| Crystal | Symmetry | System | Functional | Remark | Result |
|---|---|---|---|---|---|
| intermetallic Ni2CuSn | I4/mmm | +2% biaxial strain in the (001) plane, other dimensions held | DFT-HSE06 | doubtful: it relaxed to a cell whose proportions differ from the given one's by over 8% | computed electronic band gap 0.0 eV |
| sodium cesium niobium oxide (Na2CsNbO4) | I-42m | - | DFT-HSE06 | doubtful | hole conductivity effective mass (directional harmonic mean) 2.351 m₀ |
| In2Al5N4As3 | Cm | - | OFR2 | - | N(E) within ~0.4 eV of E_F 0.097 states/eV per atom |
| rutile TiO2 | P42/mnm | - | DFT-PBEsol | - | frequency of the highest optical mode at Γ in the computed cell 795.1 cm⁻¹ |
| magnesium zinc sulfide (MgZn7S8) | P3m1 | - | PBEsol+D3(BJ) | - | computed electronic band gap 2.2 eV |
| rock-salt ScS | Fm-3m | +3.6% uniaxial strain along [110], other dimensions held | DFT (LDA) | without LO-TO splitting | top zone-centre optical mode 343 cm⁻¹ |
| Cd2MnI5Cl | Cm | -3% uniaxial strain along [100] | rVV10 | without LO-TO splitting | top zone-centre optical mode 200 cm⁻¹ |
| cesium rubidium zinc selenide (CsRbZnSe) | F-43m | - | PBEsol+D3(BJ) | - | ΔE_f -0.5 eV/atom |
| Zn2SnSiP4 | I-4 | - | DFT-HSE06 | - | ΔE_f -0.3 eV/atom |
| wolframite-type MgMoO4 | - | - | DFT-PBEsol | - | lowest optical phonon frequency at Γ (imaginary shown as negative) 109.7 cm⁻¹ |
| hafnium vanadium silicide (Hf3VSi4) | Pmmm | on the lattice of Ti3VSi4 | DFT-PBEsol | - | N(E) within ~0.2 eV of E_F 0.494 states/eV per atom |
| indium gallium zinc oxide (InGaZnO4) | R3m | -2% uniaxial strain along [0001] | PET-OMAD-S+D3(BJ) (machine-learned potential) | - | directionally averaged lattice thermal conductivity κ_L at 300 K 16.52 W m⁻¹ K⁻¹; lattice thermal conductivity κ_⊥ (normal to c) at 300 K 19.94 W m⁻¹ K⁻¹; c-axis lattice thermal conductivity at 300 K 9.687 W m⁻¹ K⁻¹; κ_l,avg (300 K, no isotope scattering) 16.89 W m⁻¹ K⁻¹ |